r2SCAN ΔSCF on HSE06 geometries predicts that an O atom (bonded to 1 H at 0.99 Å and 3 Hf at 2.14 to 2.40 Å; bonded to the added H; 2.6 Å into the amorphous HfO2 from the interface) at interstitial H (charge +1; 1.8 Å into the amorphous HfO2 from the interface) in a stack of non-crystalline HfO$_{2}$ layer over a non-crystalline InGaZn$_{4}$O$_{7}$ underlayer (remark: atoms' shifts narrowly missed their lab check; one small model of the interface) has a ΔE$_{B}$(O 1s) referenced to the average line position inside the a-HfO$_{2}$ layer without the defect of 1.84 eV.
HSE predicts that an N dangling bond (back-bonded to two Si atoms) with added H near the Si$_{3}$N$_{4}$/Si(001) interface (3.1 Å from interface 1 on the amorphous Si$_{3}$N$_{4}$ side) (remark: one site in one model; a lower structure may be missing; not checked against measurements) has an E(products) − E(reactants) for passivation by atom exchange with molecular H$_{2}$, with ε$_{F}$ at silicon midgap of -1.57 eV.